Tl2InUS4 [P2/m] / r2SCAN+rVV10 / uranium 6d occupation number per atom 2.1 / uranium 5f occupation number per atom 3.1 / centroid of the occupied U 5f PDOS (EF = 0) -0.68 eV / sulfur 3p occupation number per atom 4.5 / centroid of the occupied S 3p PDOS (EF = 0) -3.74 eV
cubic Cs2TaCl6 [Fm-3m] / r2SCAN+rVV10 / tantalum site moment 0.55 μB